GLLB-SC run on α-Li2O, at 5 GPa finished: harmonic mean of the directional hole effective masses = 1.655 m₀
DFT-PBE run on B2AsSb (R3m) finished: harmonic mean of the directional hole effective masses = 0.229 m₀
DFT (r2SCAN) run on cubic Rb2S, +2.25% uniaxial strain along [001], other dimensions held (remark: doubtful) finished: harmonic mean of the directional hole effective masses = 2.849 m₀
PBEsol+D3 run on inverse perovskite K3AuO, -1.5% biaxial strain in the (001) plane, other dimensions held (remark: doubtful) finished: harmonic mean of the directional hole effective masses = 1.711 m₀
GLLB-SC run on sphalerite (ZnS) finished: harmonic mean of the directional hole effective masses = 0.406 m₀; vs lab value: hole mass 0.59 m_e (zincblende, 300 K)
GLLB-SC run on AgNCO (R3m, rhombohedral) finished: harmonic mean of the directional hole effective masses = 1.361 m₀
DFT-PBE run on zinc-blende CdS, -2.25% biaxial strain in the (111) plane finished: harmonic mean of the directional hole effective masses = 0.301 m₀, strain-induced change in total energy = 8.342 meV/atom, half-trace of the in-plane stress tensor (compression negative) = -2.207 GPa; vs lab value: unstrained CdS (P63mc): hole mass 0.8 m_e (300 K)
DFT-PBEsol run on cubic CaF2, +2% biaxial strain in the (111) plane, other dimensions held finished: harmonic mean of the directional hole effective masses = 1.973 m₀, strain-induced change in total energy = 4.942 meV/atom, half-trace of the in-plane stress tensor (compression negative) = 3.549 GPa
DFT-PBEsol run on zinc-blende CdTe (F-43m, cubic) finished: harmonic mean of the directional hole effective masses = 0.133 m₀, GH = 14.08 GPa, Hill Young's modulus EH = 37.97 GPa, elastic modulus C11 = 53.18 GPa, elastic modulus C12 = 36.12 GPa; vs lab value: hole mass 0.63 m_e, shear modulus 14.2 GPa, Young's modulus 37 GPa (zincblende), C11 53.3 GPa (cubic, single crystal, 300 K, ultrasonic or resonance frequency), C12 36.5 GPa (zinc blende)
DFT-PBEsol run on rhombohedral KNbO3 (R3m), -1.5% biaxial strain in the (0001) plane (remark: doubtful) finished: harmonic mean of the directional hole effective masses = 1.445 m₀
DFT-PBEsol run on Ga2AlAs2Sb (I-4m2, tetragonal) (remark: doubtful: the gap is so narrow that the bands may be inverted) finished: harmonic mean of the directional hole effective masses = 0.068 m₀
DFT-PBE run on rutile SnO2 (P4_2/mnm, tetragonal) finished: harmonic mean of the directional hole effective masses = 1.455 m₀